| Compound | Case | Theory | Remark | Result |
|---|---|---|---|---|
| a bilayer of α-In2Se3 (fourfold side up) on α-In2Se3 (fourfold side down) midway between AbBcA BaCcB and AbBcA CbAaC stacking | sites lettered from the bottom, anions in capitals | HSE06-D3(BJ) on r²SCAN+rVV10 geometries | not checked against measurements; a layer's own planes slip at some shifts, so it may keep its form only by symmetry; sensitive to the layer spacing, which this method didn't relax | energy difference relative to the AbBcA BaCcB stacking configuration 32.81 meV per unit cell |
| a bilayer of α-In2Se3-type Ga2Se3 (fourfold side up) on α-In2Se3-type Ga2Se3 (fourfold side down) midway between AbBcA BaCcB and AbBcA CbAaC stacking | sites lettered from the bottom, anions in capitals | rev-vdW-DF2 | not checked against measurements; sensitive to the choice of valence shells | energy difference relative to the AbBcA BaCcB stacking configuration 18.18 meV per unit cell; vdW gap d_vdW (atomic plane to atomic plane) 3.225 Å |